PBEsol+D3(BJ) gives wurtzite ZnTe in P63mc a bulk modulus of 54 GPa. In experiments on ZnTe (cubic ZnS type, F-43m), the bulk modulus is 51 GPa (mean cation polyhedral modulus, equals crystal's by symmetry).